Q: What does PBEsol give for AuPtBa2 [#38] (at 1.5 GPa) (remark: without LO-TO splitting)?
A: The ω_max(Γ) is 114 cm-1.